r²SCAN+rVV10 run on Pca2₁ Hf₀.₅Zr₀.₅O₂ with Y on 12.5% and W on 6.25% of the cation sites, 0 GPa, one Hf₁₃Zr₁₃Y₄W₂O₆₄ quasirandom supercell, lowest of the unconstrained ferroelectric switching paths found, 32 formula units finished: average volume per cation in the transition-state structure = 34.53 Å3, calculated band gap (at the transition state) = 3.01 eV
r²SCAN+rVV10 run on O-deficient, Lu-doped monoclinic HfO₂ (P21/c), 6.25% of cation sites holding Lu and 1.56% of O sites empty for charge neutrality, in-plane cell vectors of the polar phase's (001) plane scaled by +2% biaxial strain, own orientation of lowest energy, one special quasi-random Hf₃₀Lu₂O₆₃ cell finished: cell volume normalised by the number of cation sites = 34.65 Å3, half the trace of the in-plane stress tensor (tensile positive) = -0.1 GPa
r²SCAN+rVV10 run on wurtzite ZnO doped with 8.33% Cd on the cation sites, (0001) epitaxial film, 0% biaxial strain, alloy modeled by one Zn₄₄Cd₄O₄₈ SQS, polarization reversal of 48 formula units along the lowest path found without constraints finished: average volume per cation in the transition-state structure = 24.39 Å3, axial ratio c/a at the transition state = 1.631, calculated band gap (at the transition state) = 1.04 eV
r²SCAN+rVV10 run on tetragonal P42/nmc HfO₂ with Y substituting 12.5% of the cation sites and charge-compensating vacancies on 3.12% of the O sites, in-plane cell vectors of the polar phase's (111) plane scaled by -2% biaxial strain, own orientation of lowest energy, one special quasi-random Hf₂₈Y₄O₆₂ cell (remark: the tetragonal cell is distorted, and is tetragonal only on average) finished: cell volume normalised by the number of cation sites = 33.03 Å3, half the trace of the in-plane stress tensor (tensile positive) = -3.5 GPa
r²SCAN+rVV10 run on wurtzite-structure AlN containing 8.33 at.% calcium and 8.33 at.% titanium relative to total cations, (0001) epitaxial film, -3% biaxial strain, alloy modeled by one Al₄₀Ca₄Ti₄N₄₈ SQS, polarization reversal of 48 formula units along the lowest path found without constraints finished: average volume per cation in the transition-state structure = 21.67 Å3, axial ratio c/a at the transition state = 1.706, calculated band gap (at the transition state) = 2.09 eV
r²SCAN+rVV10 run on polar orthorhombic (Pca21) ZrO2 with Ti on 12.5% of the cation sites, (001) film at -2% biaxial strain, one quasi-random Zr28Ti4O64 cell, uniform polarization reversal with oxygen crossing the cation planes, through Pbcm finished: average volume per cation in the transition-state structure = 32.14 Å3, calculated band gap (at the transition state) = 3.44 eV
r²SCAN+rVV10 run on Pca2₁ HfO₂ with Sr on 3.12% and Ta on 6.25% of the cation sites, unstressed, a single quasi-random Hf₂₉Ta₂SrO₆₄ supercell, uniform P reversal in which polar and spacer layers trade places (remark: another path to the same state is lower) finished: average volume per cation in the transition-state structure = 35.37 Å3, calculated band gap (at the transition state) = 4.61 eV
r²SCAN+rVV10 run on Pca2₁ Hf₀.₅Zr₀.₅O₂ with La on 12.5% and W on 6.25% of the cation sites, zero stress, single Hf₁₃Zr₁₃La₄W₂O₆₄ SQS, homogeneous polarization switching via the tetragonal phase finished: average volume per cation in the transition-state structure = 35.44 Å3, calculated band gap (at the transition state) = 2.90 eV
r²SCAN+rVV10 run on layered hexagonal (held flat) AlN with Dy on 25% of the cation sites, stress-free, one quasi-random Al36Dy12N48 cell finished: cell volume normalised by the number of cation sites = 23.18 Å3, axial ratio = 1.300
r²SCAN+rVV10 run on Ga-doped polar orthorhombic Hf₀.₇₅Zr₀.₂₅O₂ (Pca2₁) with Ga on 6.25% of cation sites and charge-compensating vacancies on 1.56% of O sites, zero stress, single Hf₂₃Zr₇Ga₂O₆₃ SQS, homogeneous polarization switching via the tetragonal phase (remark: the tetragonal structure is distorted) finished: average volume per cation in the transition-state structure = 33.38 Å3, calculated band gap (at the transition state) = 4.17 eV
r²SCAN+rVV10 run on wurtzite-structure GaN containing 25 at.% strontium and 25 at.% silicon relative to total cations, 0 GPa, one Ga₂₄Sr₁₂Si₁₂N₄₈ quasirandom supercell, lowest of the unconstrained ferroelectric switching paths found, 48 formula units (remark: the saddle is unconfirmed) finished: average volume per cation in the transition-state structure = 25.93 Å3, axial ratio c/a at the transition state = 1.536, calculated band gap (at the transition state) = 1.33 eV
r²SCAN+rVV10 run on ZrO₂ in the tetragonal P42/nmc phase with 6.25% tin substitution on the cation sublattice, in-plane cell vectors of the polar phase's (001) plane scaled by 0% biaxial strain, own orientation of lowest energy, one special quasi-random Zr₃₀Sn₂O₆₄ cell finished: cell volume normalised by the number of cation sites = 33.90 Å3, half the trace of the in-plane stress tensor (tensile positive) = 0.5 GPa
r²SCAN+rVV10 run on polar orthorhombic (Pca21) ZrO2 with Nd on 6.25% of the cation sites and compensating vacancies on 1.56% of the O sites, (111) film at -2% biaxial strain, one quasi-random Zr30Nd2O63 cell, uniform polarization reversal with the polar and spacer layers swapping roles (remark: 4f levels left out) finished: average volume per cation in the transition-state structure = 33.94 Å3, calculated band gap (at the transition state) = 3.87 eV
r²SCAN+rVV10 run on wurtzite-structure AlN containing 12.5 at.% gallium and 12.5 at.% yttrium relative to total cations, zero stress, one Al₃₆Ga₆Y₆N₄₈ SQS supercell, coherent switching path through the planar layered-hexagonal structure finished: average volume per cation in the transition-state structure = 21.50 Å3, axial ratio c/a at the transition state = 1.280, calculated band gap (at the transition state) = 2.86 eV
r²SCAN+rVV10 run on layered hexagonal (held flat) AlN with Zn on 16.7% of the cation sites and Si on 16.7% of the cation sites, clamped to the wurtzite phase's (0001) plane at +1% biaxial strain, one quasi-random Al32Zn8Si8N48 cell finished: cell volume normalised by the number of cation sites = 19.06 Å3, axial ratio = 1.437, half the trace of the in-plane stress tensor (tensile positive) = -22.2 GPa
r²SCAN+rVV10 run on Pca2₁ HfO₂ with Ba on 6.25% and Nb on 12.5% of the cation sites, zero stress, single Hf₂₆Nb₄Ba₂O₆₄ SQS, homogeneous polarization switching via the tetragonal phase finished: average volume per cation in the transition-state structure = 34.24 Å3, calculated band gap (at the transition state) = 3.08 eV
r²SCAN+rVV10 run on ZnO (wurtzite), La content 8.33% of cation sites, compensating cation vacancies 4.17% of cation sites, zero stress, one Zn₄₂La₄O₄₈ SQS supercell, coherent switching path through the planar layered-hexagonal structure finished: average volume per cation in the transition-state structure = 23.54 Å3, axial ratio c/a at the transition state = 1.333, calculated band gap (at the transition state) = 1.41 eV
r²SCAN+rVV10 run on Mg-doped polar orthorhombic Hf₀.₅Zr₀.₅O₂ (Pca2₁) with Mg on 6.25% of cation sites and charge-compensating vacancies on 3.12% of O sites, (111) epitaxial film, +2% biaxial strain, alloy modeled by one Hf₁₅Zr₁₅Mg₂O₆₂ SQS, polarization reversal of 32 formula units along the lowest path found without constraints finished: average volume per cation in the transition-state structure = 33.90 Å3, calculated band gap (at the transition state) = 4.28 eV
r²SCAN+rVV10 run on AlN (wurtzite), Zr content 6.25% of cation sites, compensating cation vacancies 2.08% of cation sites, (0001) epitaxial film, +3% biaxial strain, alloy modeled by one Al₄₄Zr₃N₄₈ SQS, polarization reversal of 48 formula units along the lowest path found without constraints finished: average volume per cation in the transition-state structure = 21.99 Å3, axial ratio c/a at the transition state = 1.488, calculated band gap (at the transition state) = 2.91 eV
r²SCAN+rVV10 run on zinc blende ZnO with Li on 8.33% of the cation sites and Y on 8.33% of the cation sites, stress-free, one quasi-random Zn40Li4Y4O48 cell finished: cell volume normalised by the number of cation sites = 23.95 Å3
r²SCAN+rVV10 run on Pca2₁ Hf₀.₅Zr₀.₅O₂ with Ba on 3.12% and Ta on 6.25% of the cation sites, unstressed, a single quasi-random Zr₁₅Hf₁₄Ta₂BaO₆₄ supercell, uniform P reversal in which polar and spacer layers trade places finished: average volume per cation in the transition-state structure = 34.14 Å3, calculated band gap (at the transition state) = 4.30 eV
r²SCAN+rVV10 run on (Mg, Mo) co-doped layered hexagonal AlN with 6.25% Mg and 2.08% Mo on the cation sites, layers held flat, zero external stress, random alloy modelled by one Al₄₄Mg₃MoN₄₈ SQS finished: cell volume normalised by the number of cation sites = 19.72 Å3, axial ratio = 1.257
r²SCAN+rVV10 run on wz-Zn₀.₆₇Mg₀.₃₃O alloyed with Se at an anion fraction of 4.17%, zero stress, one Zn₃₂Mg₁₆O₄₆Se₂ SQS supercell, coherent switching path through the planar layered-hexagonal structure finished: average volume per cation in the transition-state structure = 23.07 Å3, axial ratio c/a at the transition state = 1.287, calculated band gap (at the transition state) = 1.59 eV
r²SCAN+rVV10 run on wurtzite Zn₀.₆₇Mg₀.₃₃O doped with 8.33% Ca on the cation sites, zero stress, one Zn₂₈Mg₁₆Ca₄O₄₈ SQS supercell, coherent switching path through the planar layered-hexagonal structure finished: average volume per cation in the transition-state structure = 23.31 Å3, axial ratio c/a at the transition state = 1.329, calculated band gap (at the transition state) = 2.21 eV
r²SCAN+rVV10 run on Hf₀.₅Zr₀.₅O₂ (Pca2₁) doped with Sn at 6.25% of the cation sublattice, (111) thin film, in-plane biaxial strain 0%, one Hf₁₅Zr₁₅Sn₂O₆₄ quasirandom supercell, homogeneous ferroelectric switching along the Pbcm path in which O²⁻ penetrates the cation planes finished: average volume per cation in the transition-state structure = 32.90 Å3, calculated band gap (at the transition state) = 4.41 eV
r²SCAN+rVV10 run on zinc-blende-type ZnO alloyed with La, with cation-site fractions of 4.17% La and 2.08% compensating vacancies, zero external stress, random alloy modelled by one Zn₄₅La₂O₄₈ SQS finished: cell volume normalised by the number of cation sites = 23.68 Å3
r²SCAN+rVV10 run on La-doped polar orthorhombic HfO₂ (Pca2₁) with La on 6.25% of cation sites and charge-compensating vacancies on 1.56% of O sites, (001) epitaxial film, biaxial strain of -2%, alloy modelled by one Hf₃₀La₂O₆₃ SQS, spatially uniform switching via a tetragonal structure (remark: the tetragonal structure is distorted) finished: average volume per cation in the transition-state structure = 33.00 Å3, calculated band gap (at the transition state) = 4.61 eV
r²SCAN+rVV10 run on wurtzite BeO with Zn on 8.33% of the cation sites, stress-free, one quasi-random Be44Zn4O48 cell, uniform polarization reversal through the layered hexagonal structure finished: average volume per cation in the transition-state structure = 16.63 Å3, axial ratio c/a at the transition state = 1.871, calculated band gap (at the transition state) = 5.87 eV
r²SCAN+rVV10 run on wurtzite-structure GaN containing 16.7 at.% strontium and 16.7 at.% germanium relative to total cations, 0 GPa, one Ga₃₂Sr₈Ge₈N₄₈ quasirandom supercell, lowest of the unconstrained ferroelectric switching paths found, 48 formula units finished: average volume per cation in the transition-state structure = 25.52 Å3, axial ratio c/a at the transition state = 1.638, calculated band gap (at the transition state) = 0.89 eV
r²SCAN+rVV10 run on ZrO₂ in the tetragonal P42/nmc phase with 3.12% gallium and 3.12% vanadium substitution on the cation sublattice, zero external stress, random alloy modelled by one Zr₃₀GaVO₆₄ SQS finished: cell volume normalised by the number of cation sites = 33.49 Å3
r²SCAN+rVV10 run on polar orthorhombic (Pca21) ZrO2 with Be on 3.12% of the cation sites and compensating vacancies on 1.56% of the O sites, (111) film at +2% biaxial strain, one quasi-random Zr31BeO63 cell, lowest unconstrained path found for polarization reversal in 32 formula units finished: average volume per cation in the transition-state structure = 34.58 Å3, calculated band gap (at the transition state) = 4.20 eV
r²SCAN+rVV10 run on nonpolar orthorhombic Pbcn polymorph of Hf₀.₅Zr₀.₅O₂ at cation fractions of 12.5% Sc and 6.25% Mo, zero external stress, random alloy modelled by one Hf₁₃Zr₁₃Sc₄Mo₂O₆₄ SQS finished: cell volume normalised by the number of cation sites = 36.36 Å3